1. pristine (0001) facet of β-phase Si3N4, C atom (bonded to H and 2 C, and to Si of the surface; one of 2 alike) of intact adsorbed pyridine, at a coverage of 0.67/nm²: r2SCAN ΔSCF on r2SCAN+rVV10 geometries (remark: not checked against measurements; the surface is metastable, as it has a lower form) core-level C 1s binding-energy shift (relative to C bonded to H and 2 C in gaseous pyridine, 1.39 and 1.39 Å from its heavy neighbours) -1.13 eV, initial-state part of the C 1s shift (relative to C bonded to H and 2 C in gaseous pyridine, 1.39 and 1.39 Å from its heavy neighbours) 0.36 eV, final-state (screening) part of the C 1s shift (relative to C bonded to H and 2 C in gaseous pyridine, 1.39 and 1.39 Å from its heavy neighbours) -1.49 eV
2. CH3C(CH2)CH3* on Al-terminated Al3Ti(110): r2SCAN+rVV10//rev-vdW-DF2 (remark: the same calculation in rev-vdW-DF2 missed its lab check on binding energies) Gibbs free energy change on adsorption (harmonic) at 200 °C and 10 Pa 0.60 eV, Gibbs free energy change on adsorption (harmonic) at 300 °C and 10 Pa 0.83 eV, Gibbs free energy change on adsorption (harmonic) at 400 °C and 10 Pa 1.06 eV
3. Heusler Cu2HfAl in #225: TASK (remark: not checked against measurements) spin-summed Fermi surface area 25.7 Å⁻², mean Fermi velocity v_F 8.81 ×10⁵ m/s, N(E_F) 0.265 states/(eV atom)
4. clean Cu(111), MoCl5 adsorbed on a full inhibitor layer of pyridine (bound by pyridine → C5H4N* + ½ H2; 4.7 per nm²), 1.48 nm² surface unit cell, gas-phase pressure of 10 Pa: transition-state theory on optB88-vdW//r2SCAN+rVV10 (remark: not checked against measurements; each molecule is taken to wait as the bound ion; the adsorbed precursor is ionized, so this holds only at about one per cell; with estimated vibrations) log10 of the equilibrium fractional coverage of the molecular (non-dissociated) precursor state at 400 °C, ignoring its reactions 0.0
5. monoclinic hafnium(IV) oxide, titanium at the hafnium position complexed with an oxygen vacancy, charge +1, spin 1/2, on the O site with 3 Hf at a mean 2.08 Å, about C1 symmetry, nucleus: Ti with 6 O at 1.96 to 2.28 Å, part of the defect and with the most spin: r2SCAN on HSE06 geometries (remark: transition-metal guests' couplings missed their lab check; much of the isotropic part may be the PAW potential's error; the orbital term is left out, and may be large; in a test radical the isotropic part was over 25% off the all-electron value) isotropic HFCC of titanium-47 -2.39 MHz
6. clean W(110), reaction HfCl4 → HfCl3* + Cl* at a full inhibitor layer of 1,3-diisopropylimidazol-2-ylidene (bound by IiPr → C9H15N2* + ½ H2; 1.3 per nm²), less one molecule per cell,, 1.48 nm² surface unit cell, gas-phase pressure of 10 Pa: transition-state theory on r2SCAN+rVV10 (remark: not checked against measurements; from a constrained structure, not a true saddle; with estimated vibrations) log₁₀ of the Arrhenius prefactor for the surface reaction starting from the adsorbed state, in s⁻¹, at 250 °C 13.1, log10 of the rate constant from the adsorbed state in s⁻¹ at 250 °C 8.1
7. wurtzite gallium mononitride, aluminum at the gallium position complexed with hydrogen in an interstitial position, charge -1, Cs symmetry, local vibrational mode: the 4th highest of 6, in a phonon gap: DFT (r2SCAN) kinetic energy distribution (KED) fraction for the Al atom in the defect 0.50, fraction of the mode's kinetic energy on one N atom 1.92 Å from the defect Al atom 0.08, squared amplitude of the normalized mass-weighted eigenvector on a Ga atom close to the defect 0.07, mode KE fraction on one Ga (1.83 Å from defect H) 0.05, fraction of the mode's kinetic energy on one N atom 1.93 Å from the defect Al atom 0.04, vibration angle of the defect's Al atom with respect to the c-axis 47 deg
8. amorphous oxide with a metal composition of In:Ga:Zn = 1:2:1, Zn atom (bonded to 4 O at 1.92 to 2.04 Å), undefected host, quenched structure no. 4: r2SCAN with semicore states (remark: such values missed their lab check; a learned potential made the glass) electric quadrupole interaction constant C_Q(⁶⁷Zn) 27.8 MHz
9. Mg_Si at the (112)[1-10] symmetric tilt grain boundary in C11b MoSi2, 1 solute atom per 0.82 nm²: DFT (PBEsol) (remark: not checked against measurements) ΔW_sep per solute atom (Rice-Wang), solute at the most stable site of either fracture surface, negative for embrittlement -0.42 eV
10. amorphous InGaZnO4 (cooled at 3 K/ps), Ga atom (bonded to 4 O; 3.47 Å from the defect) at an O vacancy holding one H (charge -1; as H on metal; the missing O was bonded to 2 In and 1 Ga; nearest metals Ga at 1.5 Å, In at 1.8 Å, In at 2.3 Å, Zn at 3.1 Å and Zn at 3.2 Å): LAK on r2SCAN geometries (remark: such values missed their lab check; a learned potential made the glass; it may ionize in a larger cell; metals trap two of the electrons, and in HSE06 such forms are almost never as stable as charge +1) ⁷¹Ga quadrupole coupling constant (C_Q) 3.7 MHz
11. hafnium zirconate in #65, gold at the zirconium position: DD-RSH-CAM (remark: spin-orbit coupling matters here, and is left out; less sure for a partly filled d or f shell) transition level ε(+/-) measured from the VBM 2.29 eV, transition level ε(+/-) measured down from the CBM 4.16 eV, transition level ε(-/2-) measured from the VBM 3.25 eV, transition level ε(-/2-) measured down from the CBM 3.20 eV, transition level ε(2-/3-) measured from the VBM 4.27 eV, transition level ε(2-/3-) measured down from the CBM 2.18 eV
12. B adatom on Mo(321): rev-vdW-DF2 (remark: this method missed its lab check) formation energy ΔE_f with respect to gaseous BH3 and H2 -1.34 eV